Computed values

GaNi2O4 (space group Fd-3m, #227)
functional: r²SCAN
enthalpy of formation: -1.48 eV/atom

Fe2Ti2O7 (space group C2/m)
functional: r2SCAN+U
enthalpy of formation: -2.48 eV/atom

K2TeS4 (space group C2/m, #12)
functional: r2SCAN+rVV10
enthalpy of formation: -0.75 eV/atom

ScGeSe3 (space group Cmc2_1, #36)
functional: r²SCAN
enthalpy of formation: -1.02 eV/atom

FeSbO2F2 (space group C2/c, #15)
functional: r2SCAN+U
enthalpy of formation: -2.08 eV/atom

langasite-type ZrGa5La3O14
functional: r²SCAN
enthalpy of formation: -2.88 eV/atom

Ba2TeCl2 (space group P-3m1, #164)
functional: r²SCAN
enthalpy of formation: -2.61 eV/atom

RbAlS2O8 (space group P-3, #147)
functional: r²SCAN
enthalpy of formation: -2.06 eV/atom

monticellite (MgCaSiO4)
functional: r²SCAN
enthalpy of formation: -3.22 eV/atom
experiment: formation enthalpy = -2261.9 kJ/mol (298 K)

Pt3Te2 (space group R32, #155)
functional: r2SCAN+rVV10
enthalpy of formation: -0.24 eV/atom

NiZrH3 (space group Cmcm, #63)
functional: r²SCAN
enthalpy of formation: -0.48 eV/atom

ZnBa3O4 (space group R-3c, #167)
functional: r²SCAN
enthalpy of formation: -2.51 eV/atom